Computed values

Crystal  Case  Method  Remark  Result
LaF3(0001)  ligand transfer F* + HCOOH → HCOO* + HF, which hands HCOO to a top La atom (originally bonded to 9 F), 1.33 nm² cell  ωB97M-V//r²SCAN+rVV10  r2SCAN+rVV10 missed its lab check on barriers; a lower path may exist; the saddle may be that of another motion  activation barrier relative to the adsorbed state 0.50 eV; E_TS − E_separated reactants -0.48 eV; E_TS − E_products(ads) 0.46 eV; overall activation energy with desorption included, taken as the largest climb from any state to a later one 0.92 eV
decomposition CH3OH* → CH3* + OH* at 1.8 (EtCp) nm⁻² precoverage on Ru(10-15)  A = 1.69 nm²  harmonic transition-state theory on rev-vdW-DF2  this method missed its lab check on clean surfaces' barriers; any barrier to entering the layer is left out; only an estimate, as no saddle converged  log10 of the reactive uptake coefficient at 300 °C, excluding site blocking by the layer -1.2
Hf(NH3)I2(a) → Hf(NH3)I(a) + I(a) on HfN(100)-Hf/N  -  RPBE//rev-vdW-DF2  -  activation energy from the adsorbed reactant 0.37 eV
amorphous In-Ga oxide (In:Ga = 1:5)  O atom (bonded to 1 In and 2 Ga; to 1 In and 3 Ga without the defect; 3.28 Å from the defect) at interstitial H (charge +1; as a hydroxyl; nearest metals Ga at 2.4 Å, Ga at 2.6 Å, Ga at 2.9 Å, Ga at 2.9 Å and In at 3.1 Å)  LAK on r²SCAN geometries  such values missed their lab check; a learned potential made the glass; includes a lasting rearrangement of the glass  nuclear quadrupole coupling constant C_Q of ¹⁷O 3.53 MHz
amorphous In-Ga-Zn oxide (In:Ga:Zn = 2:1:2)  O atom (bonded to 2 In, 1 Ga and 1 Zn at 1.86 to 2.20 Å), defect-free, quenched sample 5  HSE06 on r²SCAN geometries  such values missed their lab check; a learned potential made the glass  nuclear quadrupole coupling constant C_Q of ¹⁷O 1.64 MHz
the reaction HCOOH* → CHOH* + O* on Mo(321) precovered with 9.0 CO per nm²  1.11 nm² cell  harmonic transition-state theory on RPBE//rev-vdW-DF2  the surface itself rearranges; the layer has a lower arrangement that the search missed; the barrier may be too high, as the path starts above the reactants' lowest state; the layer rearranges into a higher form than its reference, and a lower one may exist; the search may have missed a lower arrangement of the layer  log10 of the rate constant of the forward reaction in s⁻¹ at 200 °C 9.7; log10 of the rate constant of the forward reaction in s⁻¹ at 300 °C 10.2; log10 of the rate constant of the forward reaction in s⁻¹ at 400 °C 10.6
hydroxylated (010) surface of β-Ga2O3 with terminal and bridging OH densities of 5.8 and 5.8 nm⁻², respectively  reaction O-Sn(iPr)(NMe2)2* + H2O → O-Sn(iPr)(NMe2)(OH)* + HNMe2 (co-reactant's ligand exchange; following O-H* + Sn(iPr)(NMe2)3 → O-Sn(iPr)(NMe2)2* + HNMe2; the grafted Sn is bonded to one O and two OH of the surface), surface supercell of 1.37 nm²  transition-state theory on r²SCAN+rVV10  this method missed its lab check on barriers; a barrierless path may exist; a higher saddle may lie on the way; the barrier may be largely the molecule's release from another site; the products lie above the transition state; the reference surface relaxed to a lower form  base-10 logarithm of the rate constant (s⁻¹) at 400 °C, with the adsorbed state as the initial state 6.0
Cl adatom on P-precovered (10.2 per nm²), Si-terminated IrSi(011) (axes b < a < c)  A = 1.57 nm²  rev-vdW-DF2  this method missed its lab check on clean surfaces; the surface itself rearranges; the layer rearranges into a higher form than its reference, and a lower one may exist; an adsorbed state may be short-lived  adsorption energy E_ads (negative = bound) -2.63 eV; adsorption energy relative to that on the clean surface (positive = destabilized) 1.02 eV
H-terminated Ge(100)-(2×1) (one H per dimer atom)  ordered monolayer of the alkene C8H3F5 (Ge-H* + R-CH=CH2 → Ge-CH2CH2R*, R = pentafluorophenyl), 3.13 molecules/nm², 2 per cell  BEEF-vdW on rev-vdW-DF2 geometries  not checked against measurements  monolayer formation energy per molecule from the uncoated substrate and the vapor (negative values favorable) -1.44 eV
α-cristobalite SiO2(101) with 4.9 Q³ silanols/nm²  F atom (in a molecule with no bond to the surface; bonded to Br; accepting 2 H bonds from O; one of 2 alike) of intact adsorbed BrF3, surface concentration Γ = 0.61 nm⁻²  HSE06 ΔSCF on r²SCAN+rVV10 geometries  not checked against measurements  F 1s CLS relative to the F atom bonded to Br in gas-phase BrF3, d(F–Br) 1.83 Å -1.18 eV
aq. ClO⁻ oxidation of GeH(SiH3)(OH)-SiH3 (Ge-Si bond, cluster model for SiGe)  3 extra explicit H2O, [etchant] = 1 M, multistep oxidation pathway  ωB97M-V/SMD//B3LYP-D4  this method missed its lab check; the change with temperature is unreliable; only the oxidant's O transfer was searched, and its Cl transfer may be much faster; ωB97M-V's barriers for Ge and SiGe are far above those from measured etch rates  largest free energy barrier at 80 °C measured from the reactants or any preceding minimum 56.3 kJ/mol; log10 of the Eyring rate constant per bond (s⁻¹) at 80 °C and 1 M etchant 4.5
amorphous In2O3  O atom (bonded to 4 In; 2.87 Å from the defect) at interstitial H (charge -1; as H on metal; nearest metals In at 2.1 Å, In at 2.2 Å, In at 2.4 Å, In at 2.5 Å and In at 3.2 Å)  LAK on r²SCAN geometries  such values missed their lab check; a learned potential made the glass; usually not the lowest form at this charge; includes a lasting rearrangement of the glass  nuclear quadrupole coupling constant C_Q of ¹⁷O -2.94 MHz